DFT results

crystal  symmetry  theory  remark  result
Mn2OF5  P1  HSE06  -  computed minimum direct energy gap 2.79 eV; density 3.83 g/cm³
EuAg2NaTe4  I4mm  r2SCAN+rVV10  the magnetic order is undecided  net magnetic moment μ 0.86 μB/atom
U4CaO13  P-1  r2SCAN  -  mean atomic volume 15.6 A^3/atom
MnUO4  R-3m  HSE06  -  computed minimum direct energy gap 2.43 eV
Be2Ni3KSb2  R-3m  r2SCAN+rVV10  -  net magnetic moment μ 0.00 μB/atom
RuIO6  R-3  r2SCAN  -  net magnetic moment μ 0.00 μB/atom
Mn3In2TeO12  C2  r2SCAN  -  mean atomic volume 10.8 A^3/atom
Rh2LaSi2  I4/mmm  PBEsol  -  net magnetic moment μ 0.00 μB/atom